Calculated properties

Li10BaMg2 in Fmmm, orthorhombic
functional: r2SCAN
formation energy per atom: 0.00 eV atom⁻¹

Li2Ca2Si5O13 in P-1
functional: r2SCAN
formation energy per atom: -3.06 eV atom⁻¹

Y2ZrO5 in C2/c, monoclinic
functional: r2SCAN
formation energy per atom: -3.77 eV atom⁻¹

Zr2ZnC in Cmcm, orthorhombic
functional: r2SCAN
formation energy per atom: -0.69 eV atom⁻¹

Li3NbS4 in P-43m, cubic
functional: r2SCAN+rVV10
formation energy per atom: -1.26 eV atom⁻¹

Cs3Nd(PO4)2 in P-3m1, trigonal
functional: r2SCAN
formation energy per atom: -2.76 eV atom⁻¹

wolframite-type ScTaO4
functional: r2SCAN+D4
formation energy per atom: -3.54 eV atom⁻¹

Ca2HfO4 in Pbam
functional: r2SCAN0
formation energy per atom: -3.56 eV atom⁻¹

GaSnSb in I4mm, tetragonal
functional: r2SCAN+rVV10
formation energy per atom: 0.20 eV atom⁻¹

BeCdGe2P4 in I-4, tetragonal
functional: r2SCANh
formation energy per atom: -0.22 eV atom⁻¹

In2Si2O7 in C2/m, monoclinic
functional: r2SCAN+rVV10
formation energy per atom: -2.56 eV atom⁻¹

SrSmGa3O7 in Cmm2, orthorhombic
functional: r2SCAN
formation energy per atom: -2.67 eV atom⁻¹

Sr2PdPt2 in Immm, orthorhombic
functional: r2SCAN
formation energy per atom: -0.85 eV atom⁻¹

MgRh3H in Pm-3m
functional: r2SCAN
formation energy per atom: -0.24 eV atom⁻¹

Sr3Al2As4 in C2/c, monoclinic
functional: r2SCAN
formation energy per atom: -1.17 eV atom⁻¹

Ca3MnO4 in R-3m, rhombohedral
functional: r2SCAN
formation energy per atom: -2.86 eV atom⁻¹

Nd2O2(CO3) in Cmcm, orthorhombic
functional: HSE06
formation energy per atom: -2.86 eV atom⁻¹

Cs2K2OI2 in I4/mmm, tetragonal
functional: r2SCAN
formation energy per atom: -1.54 eV atom⁻¹

Ba5Bi3O in I4/mcm, tetragonal
functional: HSE06
formation energy per atom: -1.48 eV atom⁻¹

Ag3Se4Cl in R3m, rhombohedral
functional: r2SCAN
formation energy per atom: -0.17 eV atom⁻¹

antiperovskite Ti3TlN
functional: PBEsol
formation energy per atom: -0.89 eV atom⁻¹

ZrZn in Pm-3m
functional: r2SCAN
formation energy per atom: -0.33 eV atom⁻¹

CoCu3Al4 in P4/mmm, tetragonal
functional: r2SCAN
formation energy per atom: -0.30 eV atom⁻¹

Co4Be3B in P4/mmm, tetragonal
functional: PBEsol
formation energy per atom: -0.35 eV atom⁻¹

SrCu2GeSe4 in Ama2, orthorhombic
functional: HSEsol
formation energy per atom: -0.85 eV atom⁻¹

Li2Pd3B in P4_332, cubic
functional: r2SCAN
formation energy per atom: -0.45 eV atom⁻¹

RbCu3Se2 in C2, monoclinic
functional: HSE06
formation energy per atom: -0.59 eV atom⁻¹

bixbyite-type Fe2O3
functional: r2SCAN+U
formation energy per atom: -1.66 eV atom⁻¹
experimental value: Fe2O3 (R-3c): formation enthalpy = -823 kJ/mol (298 K)

Ba2Pd in Pnma, orthorhombic
functional: PBEsol
formation energy per atom: -0.35 eV atom⁻¹

Lu2Zr2O7 in C2/m, monoclinic
functional: r2SCAN
formation energy per atom: -3.68 eV atom⁻¹

V8Sn in I4/mmm
functional: r2SCAN+rVV10
formation energy per atom: -0.04 eV atom⁻¹

InAlTe2 in I4/mcm, tetragonal
functional: r2SCAN+rVV10
formation energy per atom: -0.45 eV atom⁻¹